- orthorhombic Ti<sub>6</sub>MnCo<sub>5</sub> (space group Immm): r2SCAN meta-GGA manganese electric field gradient (V<sub>zz</sub>) -0.22 ×10²¹ V/m², manganese electric field gradient (EFG) asymmetry parameter 0.07, magnitude of C<sub>Q</sub>(Mn) 1.75 MHz, highest pure quadrupole resonance frequency of manganese 0.524 MHz
- hexagonal ordered Hf<sub>0.75</sub>Zr<sub>0.25</sub> (space group P6<sub>3</sub>/mmc): r2SCAN meta-GGA Hf 5d partial density of states at the Fermi level per eV per Hf atom 0.56, Zr 4d partial density of states at the Fermi level per eV per Zr atom 0.56
- triclinic C<sub>8</sub>H<sub>16</sub>Cl<sub>2</sub>O<sub>4</sub>Pu (space group P-1): r2SCAN+rVV10 number of electrons in occupied 2p states per C atom 2.9, occupied C 2p band centre relative to the VBM -4.08 eV, number of electrons in occupied 2p states per O atom 4.2, occupied O 2p band centre relative to the VBM -3.47 eV, number of electrons in occupied 3p states per Cl atom 5.4, occupied Cl 3p band centre relative to the VBM -0.94 eV
- orthorhombic Ba<sub>2</sub>Ir<sub>4</sub>In<sub>13</sub> (space group Cmc2<sub>1</sub>): r2SCAN meta-GGA absorption cross section per unit volume of a small sphere in water from 400 to 700 nm 15 μm²/μm³, absorption cross section per unit volume of a small sphere in water from 700 to 1350 nm 5.3 μm²/μm³